DFT results

[DFT-HSE06] monoclinic HfO2, C–Zr complex (C(O)–Zr(Hf)), charge -1, spin 1/2, on the O site with 4 Hf at a mean 2.20 Å, about C1 symmetry, nucleus: C with 3 Hf at 2.15 to 2.27 Å and 1 Zr at 2.18 Å, part of the defect and with the most spin (remark: this charge is never the stable one): isotropic ¹³C hyperfine coupling constant = 21.1 MHz, b(¹³C) (where A∥ = a + 2b) = 58.7 MHz, spin density integrated over the atom's Voronoi cell = 0.697 electrons, Ns↑ − Ns↓ in the atom's PAW sphere = 0.015 electrons, atomic p spin population ρp (PAW sphere) = 0.340 electrons
[DFT-HSE06] wurtzite BeO in P6_3mc, no. 186, Be-site B, net magnetization 1 μB (q = -2), 0 μB (q = -3), metastable geometry for q = -3 (remark: it has rearranged away from the named sites; one charge is never the lowest (negative U); such values missed their lab check): energy released on relaxing charge state -2 from the equilibrium geometry of charge state -3 to its own = 2.03 eV, HR factor, q = -2, starting at the q = -3 geometry = 30, effective vibrational quantum ħΩ at charge -2 along the generalized coordinate Q between charge states -2 and -3 = 61 meV, energy released on relaxing charge state -3 from the equilibrium geometry of charge state -2 to its own = 1.87 eV, HR factor, q = -3, starting at the q = -2 geometry = 26, effective vibrational quantum ħΩ at charge -3 along the generalized coordinate Q between charge states -2 and -3 = 64 meV
[PBEsol on r2SCAN geometries] B2Hf in P6/mmm, no. 191, Sc diffusion by exchange with a vacancy, Hf-site substitutional–vacancy pair, vacancy also on the Hf site (remark: not checked against measurements; activation energies built on it missed their lab check): barrier to migration parallel to the (001) plane = 6.54 eV, upper bound on the 3D migration barrier = 9.10 eV, E_saddle,max (solute hops) − E_min (solute–vacancy pair) = 5.34 eV
[harmonic transition-state theory on r2SCAN+rVV10//rev-vdW-DF2] bond-breaking step that turns adsorbed AlH(CH3)2F into adsorbed AlH(CH3)2 plus fluorine adatom on Al/Ru-terminated RuAl(110) (remark: the same calculation in rev-vdW-DF2 missed its lab check on barriers; the barrier may be too low, as DFT didn't follow the whole path; the slab's lower magnetic state isn't used): decadic logarithm of the forward rate coefficient in s⁻¹ at 200 °C = 4.8, decadic logarithm of the forward rate coefficient in s⁻¹ at 300 °C = 6.3, decadic logarithm of the forward rate coefficient in s⁻¹ at 400 °C = 7.3, log10 of the reverse rate constant in s⁻¹ at 300 °C, per site at unit coverages = 5.9
[HISS + transition-state theory with a kT/h prefactor] SiO2 on Si(001) (model 2), Si dangling bond (backed by three Si, a model of the Pb1 centre) near the interface, 1.1 Å into the Si from interface 2, total charge 0, reaction: Si• + H2O → Si-OH + H (remark: one path at one site in one model; the released atom ends up bonded, not free; not checked against measurements): order of magnitude, log10(k/s⁻¹), of the forward rate with zero-point vibrational energy correction at 125 °C = 1.9, order of magnitude, log10(k/s⁻¹), of the forward rate with zero-point vibrational energy correction at 400 °C = 6.6, base-10 logarithm of the reverse rate constant (s⁻¹) including zero-point energy at 125 °C = 2.5, base-10 logarithm of the reverse rate constant (s⁻¹) including zero-point energy at 400 °C = 7.0
[DFT-HSE06] monoclinic Ga2O3, In–S complex (In(Ga)–S(O)), charge +1, spin 1/2, on the O site with 3 Ga at a mean 1.91 Å and the Ga site with 6 O at a mean 2.00 Å, about C1 symmetry, nucleus: S with 2 Ga at 2.23 to 2.34 Å, 1 O at 2.39 Å and 1 In at 2.53 Å, part of the defect and with the most spin (remark: this charge is never the stable one; the isotropic part lacks core polarization): ³³S hfcc a_iso = 107 MHz, dipolar part T of the ³³S hyperfine tensor (A∥ = A_iso + 2T) = 47.9 MHz
[LC-ωPBE-D3(BJ)/SMD//B3LYP-D4 with no outer waters] aqueous conversion of [Mn(C3H4N2)2(H2O)4]²⁺ (octahedral, sextet, ligand bound by 2 ring N, protonated at ring N ×2) to [Mn(C3H4N2)2(H2O)5]²⁺ (pentagonal bipyramidal, sextet, ligand bound by 2 ring N, protonated at ring N ×2), balanced by liquid water; ligand, in any protonation state: imidazole (remark: not checked against measurements): standard-state Gibbs free energy change (25 °C) = 26.4 kJ mol⁻¹
[DFT-PBEsol] low-cristobalite SiO2(101) (single-silanol coverage: 4.9 nm⁻²), band of the O-H stretch of OH bonded to Hf (the 3rd highest in wavenumber of 3 such; one mode per cell) at the reacting site before the step Hf-O-H* + Zr(NMe2)4 → Hf-O-Zr(NMe2)3* + HNMe2 (earlier: HfCl4 binds at O-H and loses Cl as HCl, then H2O replaces the grafted group's Cl with OH, releasing HCl (three times)), simulation cell of 1.6 nm²: average length of the stretching bonds = 0.973 Å